Task: estimate the SevenNet-l3i5 (machine-learned potential) result for a mercury-on-lithium substitution (Hg_Li) in LiZnN (lithium zinc nitride) in #216 (1 in 16).
Answer: substitution energy E_sub 4.50 eV

Task: estimate the HSE06 result for a nanosheet of HfTiS4 in #10 (1 layer).
Answer: ionization energy 6.52 eV